PET-OMat-S (machine-learned potential) gives AlV3C2 (P63/mmc, No. 194) an elastic stiffness constant C44 of 162.6 GPa, a Poisson's ratio (Voigt–Reuss–Hill average) of 0.192, a longitudinal acoustic velocity (polycrystalline average) of 8.632 km s⁻¹, a transverse acoustic velocity vT in polycrystalline form of 5.330 km s⁻¹ and an elastic-constant Debye temperature TD of 785.2 K. DFT (PBEsol) gives TiFeLaSrO6 (F-43m, No. 216) a magnetic moment of 0.10 μB per atom. PET-OMat-S (machine-learned potential) predicts that AlCuAsCl (R3m, No. 160) (+2.4% biaxial strain in the (0001) plane) has a strain energy per atom of 8.593 meV/atom and an average of the two in-plane principal stresses (tension taken as positive) of 2.447 GPa. PBE+U predicts that Fe4TiLi3O8 (P-1, No. 2) has an a-axis length of 5.989 Å, a cell length b of 6.001 Å and a lattice parameter c of 6.007 Å.